Simulation summary

Q: What does r2SCAN+rVV10 give for RbPbBr$_{3}$ (Pnma)?
A: The mean atomic volume is 36.8 Å^3/atom.

Task: estimate the DFT (r2SCAN) result for La2W2C3 (C2/m).
Answer: magnetic moment per atom 0.00 μB per atom

Q: What does an independent-particle absorption spectrum (r2SCAN, shifted to HSE06's gap) give for MgIn$_{2}$O$_{2}$Cl$_{4}$ (C2/m) (gap: HSE06, wavelength: 589, thickness: 500)?
A: The calculated optical absorption edge minus bandgap is 0.16 eV, the difference in optical absorption threshold between polarizations is 0.18 eV, the linear absorption coefficient at a wavelength of 589 nm is 0.00 per μm, the theoretical maximum solar cell efficiency for a film 500 nm thick is 0.0 %, the RI at 589 nm is 1.85 and the optical birefringence at 589 nm is 0.059.

Q: What does VASP (PBEsol, Makov-Payne) give for HfO$_{2}$:Ti with a 3-fold V$_{O}$ beside the dopant (Δμ(O) = −3 eV) (remark: Fermi level 2 eV below the conduction edge)?
A: The formation energy (E$_{form}$) is 1.57 eV.

Task: estimate the DFT-PBEsol result for BaPdAs (P2$_{1}$3).
Answer: magnetic moment per atom 0.00 μB per atom

Task: estimate the DFT (r2SCAN) result for rock-salt CaS (Fm-3m).
Answer: shear elastic modulus 43 GPa and Young's modulus of elasticity 105 GPa

Q: What does VASP (RPBE) give for Pt3Sn/Pt(111) at +1.8% strain, 160 °C?
A: The d-band center is -2.02 eV, the minimum energy change for swapping with a second-layer atom is 0.21 eV, the adsorbate–substrate stretch frequency of on-top CO is 491 cm-1, the desorption temperature is 373 K and the surface coverage of adsorbed CO is 0.27 ML.

Q: What does r2SCAN+U give for MnV$_{2}$O$_{7}$ (C2/m)?
A: The site magnetic moment (max.) is 2.23 μB, the magnetization is 0.00 T and the E(lowest non-FM order) − E(FM) is -195 meV per magnetic atom.

Q: What does r2SCAN+rVV10 give for LuTeI (Pmmn)?
A: The mean atomic volume is 36.2 Å^3/atom.

Task: estimate the VASP (PBEsol with hybrid band edges) result for AlSb-based alloy (GaSb fraction: 50%, dopant: Mg, doping level: 10^16.6/cm³, growth temp.: 700 °C, anion share: 0.5).
Answer: log10 p (cm^-3) 16.60, log10 of the solid solubility limit in atoms/cm³ 19.14 and supersaturation Δμ -0.786 eV

Q: What does r2SCAN+rVV10 give for NaAs$_{4}$O$_{6}$I (P6/mmm)?
A: The heat of formation is -1.32 eV per atom.

Q: What does DFT (r2SCAN) give for YbPt$_{2}$Si$_{2}$ (I4/mmm)?
A: The ρ$_{calc}$ is 12.04 g/cm^3, the energy relative to competing phases is 60 meV/atom, the cohesive energy (E$_{coh}$) is 5.57 eV per atom and the D(E$_{F}$) is 0.79 per eV per atom.